Calculated properties

B<sub>6</sub>P<sub>3</sub>AsSb<sub>2</sub> (space group #8) was studied in LDA, where its calculated maximum gap around the Fermi energy equals 0.650 eV and its calculated HOMO-LUMO gap equals 0.650 eV.
Within HSE06, Cr substituting for Fe in rhombohedral BiFeO3 (space group R3c) (1 in 6) is found to have a calculated maximum gap around the Fermi energy of 2.962 eV, a calculated HOMO-LUMO gap of 2.962 eV, a total spin magnetic moment of the cell of 2 μB and a largest on-site spin moment of 4.095 μB.
A neutral Al antisite on the P site (Al<sub>P</sub>) (site 2 of 3) in Ga<sub>5</sub>Al<sub>3</sub>P<sub>3</sub>As<sub>5</sub> (space group #156) (48-atom cell) was studied in HSE06 (remark: doubtful: the moment doesn't fit the electron count, so bands are partly filled on this k-mesh), where its calculated maximum gap around the Fermi energy equals 0.600 eV, its calculated HOMO-LUMO gap equals 0.000 eV, its total spin magnetic moment of the cell equals 1 μB and its largest on-site spin moment equals 0.101 μB.
Within DD-RSH-CAM, Ta-site Mo (Mo<sub>Ta</sub>) in Ba<sub>2</sub>LaTaO<sub>6</sub> (space group #12) (1 in 4) (remark: doubtful) is found to have a calculated maximum gap around the Fermi energy of 3.414 eV.
Within HSE06, a neutral O interstitial in Sc2Ga2AlN5 (space group C2/m) (30-atom cell) is found to have a calculated maximum gap around the Fermi energy of 2.715 eV and a calculated HOMO-LUMO gap of 2.715 eV.
Sr<sub>3</sub>CaF<sub>8</sub> (space group #139) was studied in HSE06, where its calculated maximum gap around the Fermi energy equals 8.993 eV and its calculated HOMO-LUMO gap equals 8.993 eV.
Sr-site Bi (Bi<sub>Sr</sub>) in double perovskite Sr<sub>2</sub>AlTaO<sub>6</sub> (1 in 8) was studied in r²SCANh, where its calculated maximum gap around the Fermi energy equals 3.166 eV, its calculated HOMO-LUMO gap equals 1.492 eV, its total spin magnetic moment of the cell equals 1 μB and its largest on-site spin moment equals 0.327 μB.
Within r²SCAN+rVV10+SOC, Sr-site Y (Y<sub>Sr</sub>) (12-fold site) in Sr<sub>2</sub>Ta<sub>2</sub>O<sub>7</sub> (space group #63) (1 in 8) is found to have a calculated maximum gap around the Fermi energy of 3.463 eV and a calculated HOMO-LUMO gap of 0.000 eV. In the lab, undoped Sr2Ta2O7 (Cmcm) shows a band gap of 4.6 eV (powder).